Task: estimate the hybrid DFT (HSE06) result for AuPd2Hf (space group P4/mmm, #123).
Answer: density of states within about 0.4 eV of the Fermi level 0.265 states/eV per atom